DFT results

Task: estimate the HSE06+D3(BJ) result for AgAuBr4 [C2/m].
Answer: calculated lowest direct bandgap 1.546 eV and median energy of optical excitations 2.951 eV

Q: What does DFT (r2SCAN) give for AgAuTi2 [Pmma] (on the lattice of Zr2AuAg)?
A: The mean nearest-neighbour distance is 2.869 angstrom and the average distance from the Ti site to its 14 nearest neighbors is 3.154 angstrom.